When a Ga atom (bonded to 4 O; 3.05 Å from the defect) at interstitial H (charge +1; as a hydroxyl; nearest metals In at 2.6 Å, In at 2.6 Å, In at 3.0 Å, Ga at 3.0 Å and Zn at 3.3 Å) in low-density amorphous InGaZnO<sub>4</sub> (4.75 g/cm³) is calculated with LAK on r2SCAN geometries (remark: such values missed their lab check; a learned potential made the glass), the gallium-71 quadrupolar coupling C_Q is 16.8 MHz.